Simulation summary

Formula  Case  Theory  Remark  ⁶⁷Zn quadrupolar coupling constant C_Q [MHz]  Quadrupolar asymmetry parameter ηQ
amorphous InGaZnO4 generated with a cooling rate of 270 K/ps  Zn atom (bonded to 4 O; 3.01 Å from the defect) at interstitial H (charge -1; as H on metal; nearest metals Zn at 1.7 Å, In at 1.8 Å, Ga at 3.0 Å, Zn at 3.0 Å and Ga at 3.5 Å)  r2SCAN meta-GGA  such values missed their lab check; a learned potential made the glass; usually not the lowest form at this charge  -28.3  0.83